First-principles data

Calculations on Fe2CoPdNi4 (space group P4/mmm) (on the lattice of Fe2PtPdNi4) with hybrid DFT (HSE06) yield a density of states within about 0.2 eV of the Fermi energy of 0.278 states/eV per atom, a spin polarisation near the Fermi level of -43.34 % and a maximum local spin moment of 3.609 μ_B.
Calculations on tetragonal Ge$_{4}$PdSc$_{5}$ (space group P4/mmm) with HISS (remark: doubtful: the average over energy may be far from the value at the Fermi level itself, and can even change the other way) yield a density of states within about 0.2 eV of the Fermi energy of 0.514 states/eV per atom.
Calculations on rhombohedral C$_{5}$Ta$_{2}$TiW$_{2}$ (space group R3m) (on the lattice of Cr2TiTa2C5) with DFT (PBEsol) (remark: doubtful) yield a density of states within about 0.2 eV of the Fermi energy of 0.351 states/eV per atom.
With hybrid DFT (HSE06), we obtain for Lu4ZrAg5 (space group P4/mmm) a density of states within about 0.2 eV of the Fermi energy of 0.611 states/eV per atom.
With PBEsol+SOC, we obtain for cubic GaHfIr$_{2}$ (space group Fm-3m) a density of states within about 0.2 eV of the Fermi energy of 0.904 states/eV per atom.
With MS-PBEl, we obtain for trigonal Ag$_{2}$Co$_{2}$In$_{3}$Sb$_{3}$ (space group P3m1) a density of states within about 0.2 eV of the Fermi energy of 0.506 states/eV per atom.
Calculations on tetragonal tungsten carbide (space group P4/nmm) with rVV10 yield a density of states within about 0.2 eV of the Fermi energy of 0.501 states/eV per atom and an average Fermi velocity of 6.772 10⁵ m/s.
Calculations on rhombohedral NiPd$_{2}$Sn$_{4}$ (space group R-3m) with HSEsol yield a density of states within about 0.2 eV of the Fermi energy of 0.294 states/eV per atom.
Calculations on rhombohedral C$_{3}$Mo$_{2}$V$_{2}$ (space group R3m) (at 8 GPa) with DFT (r2SCAN) yield a density of states within about 0.2 eV of the Fermi energy of 0.559 states/eV per atom.
Calculations on trigonal Al$_{2}$C$_{2}$CrMo$_{3}$ (space group P3m1) (+4.5% shear strain between [1-100] and [11-20]) with DFT (r2SCAN) yield a density of states within about 0.2 eV of the Fermi energy of 0.596 states/eV per atom, an E$_{strained}$ − E$_{unstrained}$ of 10.71 meV per atom and a σ$_{shear}$ of 5.845 GPa.
Calculations on ScHfMn4 (space group P4/mmm) (on the lattice of ScTiMn4) with DFT (PBEsol) yield a density of states within about 0.2 eV of the Fermi energy of 1.280 states/eV per atom and a maximum local spin moment of 0.000 μ_B.
With DFT (r2SCAN), we obtain for Mg4PdZn2 (space group R-3m) (on the lattice of Mg4PdAu2) a density of states within about 0.2 eV of the Fermi energy of 0.299 states/eV per atom.